{"formula": "an O vacancy near the interface of amorphous Al2O3 on amorphous InGaZn4O7", "case": "3.0 Å into the amorphous Al2O3 from interface 1, at a site bonded to 3 Al", "xc": "HSE", "remark": "one site in one model; one charge is only metastable; the defect moves or rebonds away from this site; not converged with the cell's size; a lower structure may be missing; this method missed its lab check", "ε(+2/0) − E_VBM, a-InGaZn₄O₇ [eV]": 3.73, "Ec − E(+2/0), amorphous InGaZn₄O₇ [eV]": -1.26, "ε(+2/0) − E_VBM, a-Al₂O₃ [eV]": 3.75, "Ec − E(+2/0), amorphous Al₂O₃ [eV]": 1.69}
{"formula": "near-interface oxygen vacancy in a-HfO₂/a-InGaZn₄O₇", "case": "site in the amorphous InGaZn₄O₇ film, 4.0 Å off interface 2, bonds to 1 gallium and 2 zinc", "xc": "HISS", "remark": "one site in one model; a metastable level in HSE06; the glass itself may hold the carrier; the same calculation in HSE06 missed its lab check", "ε(+1/0) − E_VBM, a-InGaZn₄O₇ [eV]": 2.75}